According to DFT-PBEsol, tetragonal PtCo3Ge2 (space group P4mm) has a DOS within ~0.4 eV of E_F of 1.025 states/eV per atom, a spin polarisation of the electronic states near the Fermi level of -59.58 %, an ω_max(Γ) of the simulation cell of 341.4 1/cm and a maximum atom-resolved spin moment of 1.291 Bohr magnetons.
According to DFT-PBEsol, hexagonal Ta3Ti3Ge2Si (space group P-62m) (remark: doubtful) has a resistivity ρ at 300 K of 116.5 uOhm cm.
According to vdW-DF3-opt2, monoclinic PbHgBr2I2 (space group C2/m) has a V/N of 35.8 A^3/atom.
At the WC level, monoclinic Hg3NBr3 (space group Pm) (fixed Hg3NI3 cell) shows a calculated band gap E_g of 0.49 eV.